DFT results

formula  symmetry  case  theory  remark  result
Pd5BiSe  P4/mmm  neutral palladium-on-bismuth antisite (PdBi), cell size N_atoms = 28  TM  doubtful: the average over energy may be far from the value at the Fermi level itself, and can even change the other way  average DOS within approximately ±0.4 eV of the Fermi level 0.685 states/eV per atom
PtPd3Bi8(0001) surface  R-3  11.7 Å thin film  DFT-r2SCAN  -  average nearest-neighbour interatomic distance 2.782 angstrom; height difference between the highest and lowest nuclei in the film 12.12 angstrom; smallest interatomic separation 2.725 angstrom
Sc2CF2  -  neutral fluorine monovacancy (VF) in a sheet, pure-element reservoirs, 35-atom supercell  GAM  doubtful: it includes the strain energy of another functional's geometry  formation energy E_f 6.1 eV
Sc12ZrIn3  P4/mmm  zinc replacing indium (ZnIn) (site 2 of 2), 1/6 substitution  DFT-r2SCAN  -  substitutional energy 1.0 eV
Mg2Cr2O7  C2/m  (110) surface, 9.9 Å film  PET-OMat-S (machine-learned potential)  -  specific surface energy 0.3 J/m²
Nb5In(110) surface  P4/mmm  9.6 Å thin film  DFT-PBEsol  -  work function Φ 4.7 eV
AuAl  P4/nmm  -  vdW-DF-cx  -  average DOS within approximately ±0.2 eV of the Fermi level 0.273 states/eV per atom; mean magnitude of the group velocity on the Fermi surface 8.500 10⁵ m/s
Fe6Ga4Si3Ge5  Amm2  -  DFT-r2SCAN  -  average volume per atom 13 Å3/atom